DFT results

We ran HSE06 on an yttrium-for-aluminum substitution adjacent to a zirconium-for-aluminum substitution in sapphire (aluminium oxide) (0 charge state, S = 1/2, symmetry close to C3) and found that its total spin-up minus spin-down population of the Al atoms is 0.02 electrons, its total spin-up minus spin-down population of the O atoms is 0.27 electrons, its total spin-up minus spin-down population of the Y atoms is 0.10 electrons and its total spin-up minus spin-down population of the Zr atoms is 0.60 electrons.
When a lithium-for-aluminum substitution adjacent to a hydrogen interstitial defect in wurtzite aluminium nitride (0 charge state, S = 1/2, symmetry close to Cs) is calculated with PBEsol on HSE06 geometries, the total spin-up minus spin-down population of the Al atoms is 0.02 electrons, the total spin-up minus spin-down population of the H atoms is 0.00 electrons, the total spin-up minus spin-down population of the Li atoms is 0.03 electrons and the total spin-up minus spin-down population of the N atoms is 0.94 electrons.